HfSrO₃ (No. 127) | GGA-PBEsol | volume 13.5 Å³ per atom
CuFeC2O6 (R-3), -0.75% biaxial strain in the (0001) plane | GGA-PBE | volume 9.8 Å³ per atom